First-principles data

* Ga4Al2P5Sb (Cm), -0.8% biaxial strain in the (010) plane: MACE-MPA-0 (machine-learned potential) atomic volume 21.9 Å3/atom
* ordered In₀.₅Ga₀.₅Sb (P3m1): PBEsol atomic volume 31.4 Å3/atom